Computed values

r2SCAN run on LiLa2TaO6 in I4/m finished: net magnetic moment μ = 0.00 Bohr magnetons per atom
r2SCAN run on K2Si2O5 in No. 8 finished: net magnetic moment μ = 0.00 Bohr magnetons per atom
r2SCAN run on Li2GeS3 in No. 43 finished: net magnetic moment μ = 0.00 Bohr magnetons per atom
rev-vdW-DF2 run on ZrBr in No. 166 finished: net magnetic moment μ = 0.00 Bohr magnetons per atom
PBE run on PtIn6Ga2O8 in No. 225 finished: net magnetic moment μ = 0.00 Bohr magnetons per atom
r2SCAN run on SrTh4O9 in No. 82 finished: net magnetic moment μ = 0.00 Bohr magnetons per atom
r2SCAN+rVV10 run on Tl2Se in No. 36 finished: net magnetic moment μ = 0.00 Bohr magnetons per atom
r2SCAN run on Ca2FeAlO5 in No. 1 finished: net magnetic moment μ = 0.00 Bohr magnetons per atom